With r2SCAN+rVV10, we obtain for Cd₃Ag₅ (312̄) (space group C2/m) a surface formation energy of 1.0 J/m2.